ordered Sc₀.₅In₀.₂₅Ga₀.₂₅N (space group Amm2, No. 38), uniaxial strain ∥ [100]: -2.4% by r²SCAN -> energy relative to the unstrained structure 4.550 meV per atom, uniaxial stress (tension positive) -4.317 GPa
2-MnP₄, +1% biaxial strain parallel to (010) by r²SCAN -> energy relative to the unstrained structure 3.464 meV per atom, mean in-plane normal stress in the tension-positive convention 3.740 GPa